PW6B95-D3(BJ)//ωB97X-D3(BJ) gives the product complex of the gas-phase silylation Ru(EtCp)(dmpd) + SiH4 → Ru(SiH3)(dmpd) + EtCpH (singlet; EtCpH: 1-ethylcyclopentadiene, dmpd: 2,4-dimethylpentadienyl) (remark: not checked against measurements) a relative enthalpy at 298 K (vs. separated reactants) of 8.2 kJ mol⁻¹. HSE06-D3(BJ)//r²SCAN+rVV10 gives the reaction OH* + Si(nBu)(OH)3 → C4H11O3Si* + H2O (Si(nBu)(OH)3 = butyltrihydroxysilane) on amorphous HfO2 surface with an OH density of 6.7 nm⁻² (1.19 nm² supercell) (remark: r2SCAN+rVV10 missed its lab check on barriers; a lower path may exist; one patch of a glass that a learned potential made) an activation energy from the adsorbed state of 0.47 eV and an ETS relative to the separated reactants of -1.54 eV. HSE06 on r²SCAN geometries predicts that the 24 Zn atoms in reduced-density amorphous InGaZnO4 (ρ = 5.24 g cm⁻³) (quenched structure 4, no defects) (remark: such values missed their lab check; a learned potential made the glass) has an all-site mean magnitude of C_Q (eQV_zz/h) for ⁶⁷Zn of 25.3 MHz and a magnitude of the ⁶⁷Zn quadrupole coupling constant C_Q averaged over the 21 atoms with 4 O nearest neighbors of 22.5 MHz. DFT (r2SCAN) gives interstitial Pt in wurtzite GaN (space group P63mc) a nearest-neighbour distance dNN of Pt (neighbour: N), charge +4 of 2.07 Å, a nearest-neighbour distance dNN of Pt (neighbour: N), charge +2 of 1.81 Å, a nearest-neighbour distance dNN of Pt (neighbour: N), charge +1 of 1.91 Å and a nearest-neighbour distance dNN of Pt (neighbour: N), charge 0 of 1.98 Å. r²SCAN+rVV10 with PBEsol's Born charges and ε∞ predicts that the perovskite polymorph of BaSnO3 ((110) film at +2% biaxial strain, space group Cmmm, pseudocubic axes a ≤ b, single domain at 0 K and fixed strain) (remark: not checked against measurements) has a ΔD/(ε0 ΔE) normal to the film between E = ±1 MV/cm of 18.1, a field-induced polarization perpendicular to the film at 1 MV/cm of 1.51 μC/cm2 and a stored energy density U (E = 1 MV/cm, out of plane) of 0.76 J/cm³. PBEsol (partly with r²SCAN force constants) + T-matrix and Boltzmann transport predicts that V on In's site in zinc-blende InP (space group F-43m) (neutral, 2 unpaired electrons, 1e20 defects/cm³) (remark: the same calculation in r2SCAN missed its lab check; leaves out scattering by the defect's spin or reorientation) has a mean defect scattering rate of 0.5 THz phonons of 0.041 ns⁻¹, a mean defect scattering rate of 1 THz phonons of 1.2 ns⁻¹, a mean defect scattering rate of 1.5 THz phonons of 12 ns⁻¹, a mean defect scattering rate of 2 THz phonons of 41 ns⁻¹ and a mean defect scattering rate of 3 THz phonons of 71 ns⁻¹. r²SCAN+rVV10 gives polar orthorhombic (Pca21) ZrO2 with Ti on 6.25% of the cation sites ((111) film at +3% biaxial strain, one quasi-random Zr30Ti2O64 cell, uniform polarization reversal with the polar and spacer layers swapping roles) (remark: not checked against measurements; the polar phase is strongly distorted) a reaction energy of polarization switching, E_final − E_initial, without dopant rearrangement of 0.0 meV per formula unit, a spontaneous polarisation along c, taken as half the switched charge of 35.2 μC/cm2 and a Ps (⊥ film plane) of 19.9 μC/cm2. HSE06-D3(BJ)//r²SCAN+rVV10 gives the etch step F2(g) → F (on a further Si and a further Si) + F (on a further Si), with the surface's Si-Si parted (the first reaction of F2 near the C-Si back bond of (*Si)CF3; once the site has reacted with 2 F2; C in place of the reacting Si atom) on silicon (100) surface in the 2×1 reconstruction with one fluorine atom at each end of every dimer (1.18 nm² surface cell) (remark: its k-points omit Γ, so the gap may be too wide) a calculated band gap of the thin slab before the reaction step, including surface states of 2.06 eV, a vacuum-aligned HOMO level of the starting slab of -7.23 eV, a slab conduction band minimum (CBM) including surface states, relative to vacuum, before reaction of -5.17 eV and a calculated Eg of the thin slab with adsorbed products, surface states included of 1.31 eV. r²SCAN-D4/SMD//B3LYP-D4 gives the aqueous oxidation of the Si-H bond of Si(OH)-H on an edge of a ten-atom cage cut from silicon and capped with H, as on a (100) face (a cluster model of silicon) by peracetic acid (with 3 extra water molecules treated explicitly, 1 mol L⁻¹ etchant, oxidation via a multistep mechanism) (remark: this method missed its lab check) a ΔG of the reactant complex vs. separated reactants (25 °C) of 15.0 kJ mol⁻¹, a ΔG_TS1 vs. isolated reactants (Si–O bond making plus 3 H transfers, T = 25 °C) of 56.1 kJ mol⁻¹, a ΔGIM relative to the sum of the isolated reactants (adduct intermediate, T = 25 °C) of 40.6 kJ mol⁻¹, a Gibbs energy of the second transition state relative to the separated reactants (H-O forms, Si-H breaks, O-O breaks and 3 H transfers, 25 °C) of 55.1 kJ/mol and a G_rel of the product complex (25 °C, reference: infinitely separated reactants) of -418.9 kJ mol⁻¹. DFT (r2SCAN) predicts that Si dangling bond back-bonded to two Si and one O near the interface of the Hf0.5Zr0.5O2/SiO2/Si(001) stack (0.5 Å into the Si from interface 4, the lower (001) face of Si against SiO2, total charge 0, reaction: Si• + H2 → Si-H + H) (remark: one path at one site in one model; the released atom ends up bonded, not free; the same calculation in HSE06 missed its lab check) has an initial-state energy, EIS, with the lone neutral dangling bond and H2 in the gas phase as the energy zero of -0.17 eV, a TS energy referenced to the separated reactants, neutral dangling bond and gas-phase H2 of 0.91 eV, an EFS − E(DB⁰) − E(H2, gas) of -0.53 eV and a reaction energy ΔEr with non-interacting reactants and non-interacting products of 1.02 eV. PBEsol on r²SCAN+rVV10 geometries gives the Ruddlesden-Popper phase Sr4Ti3O10 ((001) film clamped to the lattice of SrRuO3, space group I4/mmm, the ideal Ruddlesden-Popper cell's axes a ≤ b) (remark: this method missed its lab check) an ε∞ along a of 5.74, a b-axis optical permittivity of 5.74 and an optical dielectric constant along the c axis of 5.52. DFT (r2SCAN) gives a pair made of Si replacing Al and Ge replacing Al in AlN (charge-state-specific ground-state geometry) (remark: the pair may not be bound; not checked against measurements) a charge-state +2 relaxation volume, Fermi level pinned to the valence band edge of -1.8 Å^3, a charge-state +2 relaxation volume, Fermi level pinned to the conduction band edge of 11.7 Å^3, a dΔE_f/dε for (001) in-plane biaxial strain (positive in tension), q = +2, εF = 0 at the VBM of 253 meV/%, a lowest slope of formation energy vs. tensile strain among defect orientations, uniaxial stress along [100], charge +2, Fermi level at the valence band maximum of 90 meV/% and a maximum strain derivative of the defect formation energy over orientations, uniaxial tension along [100], charge state +2, Fermi level at the VBM of 91 meV/%.